Simulation summary

With PBEsol ΔSCF on r²SCAN+rVV10 geometries, we obtain for a surface Co atom (bonded to 7 Si, and to O of the adsorbate; 0.5 Å below the adsorbate-free surface's top heavy atom; one of 2 alike) beside intact adsorbed O3 on bare CoSi2(111), ending in a Si-Co-Si trilayer (coverage 0.91 per nm²) (remark: its lab check passed, but had no case like this; at best metastable, as a reacted form is lower) a core-level Co 2p3/2 binding-energy shift (relative to the substrate's own line) of -0.21 eV. Calculations on a surface Co atom (bonded to 9 Co, and to O of the adsorbate; 0.2 Å above the adsorbate-free surface's top heavy atom) beside intact adsorbed HCOOH on clean Co(0001) surface (1.19 nm⁻² coverage) with PBEsol ΔSCF on r²SCAN+rVV10 geometries (remark: about the mean of a spin-split line) yield a core-level Co 2p3/2 binding-energy shift (relative to the substrate's own line) of -0.13 eV. Calculations on a Co atom (bonded to 10 C) of intact adsorbed CoCp2 on Ru(0001), with a quarter layer of O in hcp hollows (2×2) (coverage 0.99 per nm²) with PBEsol ΔSCF on r²SCAN+rVV10 geometries (remark: not checked against measurements; less sure for a transition metal in a compound) yield a core-level Co 2p3/2 binding-energy shift (relative to Co bonded to 7 C in gaseous CoCp(CO)2, after adding the adsorbate-free surface's work function) of -1.64 eV.